First-principles data

[DFT-r2SCAN] orthorhombic Na2 O3 Ti1 [#63]: magnetic moment = 0.00 μB per atom
[DFT-r2SCAN] hexagonal O3 Sm2 [#182] (remark: 4f moments left out): magnetic moment = 0.00 μB per atom
[vdW-DF-cx] ZnPdO3 [R-3]: magnetic moment = 0.00 μB per atom
[r²SCAN+rVV10] monoclinic K1 N4 Nb3 O2 [#15]: magnetic moment = 0.00 μB per atom
[r²SCAN+rVV10] Ni4MnS4 [P-42m]: magnetic moment = 0.11 μB per atom
[r²SCAN+U] CsFeF5 [P4/mmm]: magnetic moment = 0.00 μB per atom
[r²SCAN+U] FeI2 [C2/m]: magnetic moment = 0.00 μB per atom
[DFT-r2SCAN] orthorhombic S3 Sn1 Tl2 [#63]: magnetic moment = 0.00 μB per atom
[DFT-HSE06] hexagonal K2 O4 S1 [#186]: magnetic moment = 0.00 μB per atom
[DFT-r2SCAN] orthorhombic Ge2 Li2 O5 [#37]: magnetic moment = 0.00 μB per atom
[r²SCAN+rVV10] tetragonal Cs2 Hg1 O4 Si1 [#82]: magnetic moment = 0.00 μB per atom
[r²SCAN+rVV10] triclinic C1 N4 Th2 [#2]: magnetic moment = 0.00 μB per atom
[DFT-PBE] cubic Al1 O1 Sc3 [#221]: magnetic moment = 0.00 μB per atom
[r²SCAN+rVV10] LiTlSe2 [I-42d]: magnetic moment = 0.00 μB per atom
[DFT-r2SCAN] hexagonal Al1 Au1 Ba2 Si2 [#187]: magnetic moment = 0.00 μB per atom
[DFT-r2SCAN] hexagonal B5 Os1 [#191]: magnetic moment = 0.00 μB per atom
[DFT-r2SCAN] monoclinic F6 Na3 Yb1 [#14]: magnetic moment = 0.10 μB per atom
[DFT-PBE] CsFeO2 [Cmce]: magnetic moment = 0.00 μB per atom
[DFT-r2SCAN] orthorhombic Cs1 F4 Mn1 [#55] (remark: the magnetic order is undecided): magnetic moment = 0.67 μB per atom
[DFT-PBE] hexagonal Ce1 In1 Pt1 [#189]: magnetic moment = 0.00 μB per atom
[DFT-r2SCAN] trigonal Fe1 I1 O6 Rb1 [#149] (remark: the magnetic order is undecided): magnetic moment = 0.22 μB per atom
[r²SCAN+rVV10] orthorhombic Ba1 Cu1 Sb1 Se3 [#63]: magnetic moment = 0.00 μB per atom
[DFT-PBE] La3Sn7 [Cmmm]: magnetic moment = 0.00 μB per atom
[DFT-r2SCAN] LaVO4 [P6422]: magnetic moment = 0.00 μB per atom